DFT results

B5PAs3Sb (space group R3m, #160), V_B (q = 0) (next to 1 As and 3 Sb), relative to the pure elements, supercell of 40 atoms | HSE06 (remark: doubtful: it includes the strain energy of another functional's geometry) | E_form 0.63 eV
TlCuTiTe3 (space group P-1), neutral Te-on-Ti antisite, 36-atom cell, from the pure elements | PBEsol | E_form 2.92 eV
YMn4Al8 (space group I4/mmm, #139), Y_Al (q = 0) (12-fold site), relative to the pure elements, supercell of 26 atoms | r2SCAN | E_form 3.04 eV
Ru8GeSi7 (space group P4/mmm), neutral Si vacancy (site 1 of 5), 32-atom cell, from the pure elements | r2SCAN | E_form 1.18 eV
TiV2MoN4 (space group P3m1, #156), Vac_Mo (q = 0), relative to the pure elements, supercell of 32 atoms | HSE06 (remark: doubtful: it includes the strain energy of another functional's geometry) | E_form 3.11 eV
TaSn3S7Se (space group P3m1, #156), V_S (q = 0) (site 5 of 7), relative to the pure elements, supercell of 36 atoms | HSE06+D3(BJ) (remark: doubtful: it includes the strain energy of another functional's geometry) | E_form 1.89 eV
Sr2Pt3PdAl4 (space group P-4m2, #115), Al_Pt (q = 0) (4-fold site), relative to the pure elements, supercell of 30 atoms | LDA (remark: doubtful: it includes the strain energy of another functional's geometry) | E_form 1.75 eV
MgPt6Pd (space group Fm-3m, #225), V_Pd (q = 0), relative to the pure elements, supercell of 32 atoms | HSE06 (remark: doubtful: it includes the strain energy of another functional's geometry) | E_form 1.56 eV
Y2Pt3AlSi4 (space group P-4m2, #115), V_Pt (q = 0) (4-fold site), relative to the pure elements, supercell of 30 atoms | PET-OMat-S (machine-learned potential) | E_form 3.00 eV
Mo4SSe4Te3 (space group Cm, #8), V_Se (q = 0) (site 2 of 4), relative to the pure elements, supercell of 24 atoms | HSE06 (remark: doubtful: it includes the strain energy of another functional's geometry) | E_form 3.43 eV
HfZrMoIr (space group F-43m), neutral Ir vacancy, 32-atom cell, from the pure elements | HSE06 (remark: doubtful: it includes the strain energy of another functional's geometry) | E_form 4.93 eV
MgScPd4Sn2 (space group R-3m), neutral Mg-on-Sc antisite, 32-atom cell, from the pure elements | r2SCAN+SOC (remark: doubtful: it includes the strain energy of another functional's geometry) | E_form 0.88 eV
Ga3Al4P6Sb (space group R3m), neutral Sb-on-P antisite (site 4 of 6), 42-atom cell, from the pure elements | PET-OMat-S (machine-learned potential) | E_form 0.93 eV
Sc3In2Al3N8 (space group P3m1, #156), V_In (q = 0) (site 2 of 2), relative to the pure elements, supercell of 48 atoms | r2SCAN+rVV10 | E_form 6.46 eV
Co7Ni2 (space group P-31m, #162), Ni_Co (q = 0) (next to 6 Co and 6 Ni), Ni-rich limit, 27-atom supercell | HSE06 (remark: doubtful: it includes the strain energy of another functional's geometry) | E_form -0.16 eV
ordered In0.75Al0.25N (space group Pm, #6), V_Al (q = 0) (site 1 of 2), relative to the pure elements, supercell of 32 atoms | PBEsol | E_form 8.98 eV
CaY3Ag4 (space group P4/mmm, #123), C_i (q = 0), relative to the pure elements, supercell of 32 atoms | WC (remark: doubtful: it includes the strain energy of another functional's geometry) | E_form 0.71 eV
Te3Se4 (space group C2/m), neutral Se vacancy (3-fold site), 35-atom cell, Te-rich | r2SCAN+D3(BJ) (remark: doubtful: the cells may differ in a second way, such as a distortion that only some of them made, so their differences needn't come from the stated change) | E_form 0.45 eV
HgZn3STe3 (space group Amm2, #38), V_Te (q = 0) (next to 4 Zn), relative to the pure elements, supercell of 32 atoms | HSE06 | E_form 3.23 eV
Ag12GaSn3 (space group P4/mmm), neutral Ag-on-Sn antisite (site 1 of 2), 32-atom cell, from the pure elements | r2SCAN (remark: doubtful) | E_form -0.08 eV
AuSb2F12 (space group P-1, #2), V_F (q = 0) (site 2 of 6), relative to the pure elements, supercell of 30 atoms | LDA (remark: doubtful: it includes the strain energy of another functional's geometry) | E_form 2.76 eV
Ti3Ga (space group Pm-3n), neutral Ti vacancy, 32-atom cell, Ti-rich | r2SCAN | E_form 1.96 eV
Ni4CuIn (space group F-43m, #216), N_i (q = 0), relative to the pure elements, supercell of 24 atoms | HSE06 (remark: not the ground state; doubtful: it includes the strain energy of another functional's geometry) | E_form 1.23 eV
V2MoB6 (space group P6/mmm, #191), Vac_V (q = 0), relative to the pure elements, supercell of 54 atoms | HSE06 (remark: doubtful: it includes the strain energy of another functional's geometry) | E_form 1.82 eV